First-principles data

At the DFT (LDA) level, a sheet of GeIn2Te4 [R-3m] (1 layer) shows an electronic density of states near the Fermi level (within about 0.2 eV) of 0.232 states/eV per atom.
According to DFT-PBE, CrS$_{2}$ (chromium sulfide) [I-42d] has a total magnetic moment per atom of 0.64 Bohr magnetons per atom.